Calculated properties

Task: estimate the rev-vdW-DF2 result for CCCHCCO/Cu(111).
Answer: shortest interfacial C–Cu bond, adsorbate C to surface Cu 1.94 angstrom, longest C-C bond length in the adsorbate 1.41 angstrom, intra-adsorbate C–H bond length 1.10 angstrom and intra-adsorbate C–O bond length 1.17 angstrom